{"compound": "SiOCH, modeled as methylated amorphous SiO₂ with 2.8 Si-CH₃ and 1.4 OH per nm²", "system": "reaction [C4H9O3P]H* + RuCp2 → [C4H9O3P]Ru(C5H5)* + CpH (RuCp2 = bis(cyclopentadienyl)ruthenium) at a full inhibitor layer of butylphosphonic acid (bound by BuPO3H2 + OH* → PC4H10O3* + H2O; 0.7 per nm²), supercell area of 1.45 nm²", "method": "HSE06-D3(BJ)//r2SCAN+rVV10", "remark": "not checked against measurements; one patch of a glass that a learned potential made; the slab may have a lower form", "transition-state energy (relative to the separated reactants) [eV]": 1.60, "activation barrier (from the adsorbed state) [eV]": 2.44, "reaction energy (from the separated reactants to the adsorbed products) [eV]": 0.64, "reaction energy (from the separated reactants to the separated products) [eV]": 1.77}
{"compound": "low-density amorphous structure of InGaZnO₄ at 5.24 grams per cubic centimetre", "system": "O atom (bonded to 2 In, 1 Ga and 1 Zn; 3.77 Å from the defect) at interstitial H (charge -1; as H on metal; nearest metals Zn at 1.8 Å, In at 1.9 Å, Zn at 2.7 Å, Ga at 2.7 Å and In at 2.8 Å)", "method": "r²SCAN", "remark": "such values missed their lab check; a learned potential made the glass; usually not the lowest form at this charge; includes a lasting rearrangement of the glass", "quadrupole coupling C_Q of ¹⁷O [MHz]": -2.23, "field-gradient asymmetry η": 0.64}
{"compound": "monoclinic HfO₂", "system": "nitrogen at the oxygen position, charge +2, spin 1/2, on the O site with 3 Hf at a mean 2.08 Å, about C1 symmetry, nucleus: O with 3 Hf at 2.05 to 2.11 Å, 2.71 Å from the atom with the most spin", "method": "HSE06", "principal ¹⁷O hyperfine value (smallest in size) [MHz]": -3.92, "principal ¹⁷O hyperfine value (middle in size) [MHz]": -3.99, "principal ¹⁷O hyperfine value (largest in size) [MHz]": -18.4, "core-polarization part of the isotropic ¹⁷O hyperfine coupling [MHz]": 3.78}